* PaS3O12 (P6_3/m, #176): r2SCAN magnetic polarization J 0.054 T, DOS spin polarization at EF -100 %
* AuBiCl6 (P-1, #2): r²SCAN+rVV10 band gap pressure coefficient -40.9 meV/GPa, calculated ∂Eg/∂(ln V) 0.63 eV, calculated direct band gap deformation potential ∂Eg,dir/∂ln V 0.51 eV, bulk modulus 15.5 GPa
* Ga2Ir4MnMg (P4/mmm, #123): r2SCAN Bader volume averaged over Mg sites 4.6 Å^3, Bader volume averaged over Mn sites 9.1 Å^3, Bader volume averaged over Ir sites 19.3 Å^3, Bader volume averaged over Ga sites 10.2 Å^3
* Sr3YCr2O8 (P1): HSE06 calculated bandgap energy 1.95 eV
* AlHgAgF6 (P-31c, #163): r2SCAN mean atomic volume 14.0 Å³/atom
* Fe2O(CO3)2 (C2/c): r²SCAN+U+rVV10 shifted to the HSE06 gap threshold energy for direct absorption of 1 per micrometer 4.12 eV, calculated onset–gap separation (E_onset − E_gap) 0.09 eV, threshold energy for direct absorption of 10 per micrometer 4.32 eV, linear absorption coefficient (direct transitions, 589 nm) 0.00 per μm, ideal solar cell efficiency η (thickness L = 0.5 μm, direct absorption) 0.0 %
* Al4Rh3Ni (P4/mmm, #123): r2SCAN number of electrons in occupied 3d states per Ni atom 8.9, band center ε_3d − EF of occupied Ni states -2.50 eV, number of electrons in occupied 4d states per Rh atom 8.5, band center ε_4d − EF of occupied Rh states -3.57 eV, number of electrons in occupied 3p states per Al atom 2.1, band center ε_3p − EF of occupied Al states -4.77 eV
* Ga5Cu7Zr (Imm2, #44): r2SCAN free-carrier plasma frequency 4.74 eV, rms electron group velocity at EF 6.73 ×10⁵ m/s, interconnect figure of merit ρλ 15.4 ×10⁻¹⁶ Ω m², plasma frequency along the direction where it is lowest 4.35 eV, ωp,max 5.35 eV, ρλ product along the best axis 12.1 ×10⁻¹⁶ Ω m²
* Zn4Au4Ag3 (P-1, #2): r2SCAN NN Au–Zn separation 2.62 Å, NN Ag–Zn separation 2.73 Å
* ZnY2Te (R-3m, #166): r²SCAN+rVV10 number of electrons in occupied 5p states per Te atom 4.5, band center ε_5p − EF of occupied Te states -3.82 eV
* Al4Pt3RhY2 (P-4m2, #115): r2SCAN number of electrons in occupied 3p states per Al atom 2.2, band center ε_3p − EF of occupied Al states -3.43 eV
* Hg3Te2IBr (C2/m, #12): r²SCAN+rVV10 ΔHf -0.35 eV atom⁻¹
* Rh6Sc5Y (Cmmm, #65): r2SCAN elastic tensor component C44 52.0 GPa, elastic tensor component C55 52.6 GPa, elastic tensor component C66 59.6 GPa
* Sn3Ir2RhY3 (P-62m, #189): r2SCAN calculated bandgap energy 0.00 eV
* Pt3Ag5 (C2/m): r2SCAN interband contribution to ε2 at 3 eV 8.4, interband contribution to ε2 at 5 eV 4.7
* Zn6PdIrBa2 (Fm-3m, #225): r2SCAN free-carrier plasma frequency 3.56 eV, rms electron group velocity at EF 7.12 ×10⁵ m/s, interconnect figure of merit ρλ 30.3 ×10⁻¹⁶ Ω m²
* Na2U2SiO8F2 (I41/amd): r²SCAN + SOC energy separation of the spin-split valence bands 0.00 meV, coefficient α of the SOC-induced valence-band spin splitting 0.00 eV Å, magnitude of the conduction-band spin splitting 0.00 meV, conduction-band spin-splitting coefficient α 0.00 eV Å
* ZrNp3Rb3S8 (R-3m, #166): r²SCAN+rVV10 ΔHf -1.91 eV atom⁻¹
* ZrCuAu (P-6m2): r2SCAN bare conduction-electron plasma energy Ep 4.93 eV, minimum Drude plasma frequency over polarization directions 4.55 eV, lowest plasmon frequency 12.24 eV, −ε1/ε2 at 633 nm 0.30, fraction of incident sunlight absorbed by an opaque specimen 37 %, luminous transmittance of a 10 nm thick film 23 %
* GaIr (C2/m, #12): r2SCAN NN Ir–Ga separation 2.56 Å
* AgZn3Al4 (C2/m): r2SCAN free-carrier plasma frequency 8.36 eV, rms electron group velocity at EF 11.1 ×10⁵ m/s, interconnect figure of merit ρλ 8.34 ×10⁻¹⁶ Ω m², plasma frequency along the direction where it is lowest 7.67 eV, ωp,max 9.10 eV, ρλ product along the best axis 7.36 ×10⁻¹⁶ Ω m²
* 2H-VTe2 (P63/mmc): r²SCAN+rVV10 real part of the relative permittivity at 633 nm 8.6, Im(ε) at 633 nm 13
* In9Sr3Ge2 (Immm, #71): r2SCAN number of electrons in occupied 4p states per Ge atom 2.7, band center ε_4p − EF of occupied Ge states -2.95 eV
* CaCu8Sb4 (I4/m): r2SCAN mean atoms-in-molecules (AIM) charge on Ca 1.43 e, mean atoms-in-molecules (AIM) charge on Cu 0.04 e, mean atoms-in-molecules (AIM) charge on Sb -0.43 e